| Compound | Space group | Functional | ΔH_mix relative to KMgAs (P4/nmm) and KMgSb (P4/nmm) [meV atom⁻¹] |
|---|---|---|---|
| K4Mg4Sb3As | #107 | DFT-LDA | 7.979 |